Computed values

zinc blende GaSb (space group F-43m), molybdenum interstitial defect (Mo_i) / DD-RSH-CAM / d_NN(Mo–Ga) at q = +2 2.73 angstrom / d_NN(Mo–Ga) at q = +1 2.61 angstrom / d_NN(Mo–Ga) at q = 0 2.61 angstrom